Calculated properties

DFT (r2SCAN) gives Hf3Fe8Sn in R3m a density of 10.55 g/cm³, an energy above competing phases of -4 meV/atom, a cohesive energy of 5.17 eV/atom and a states at Fermi level of 0.38 per eV per atom.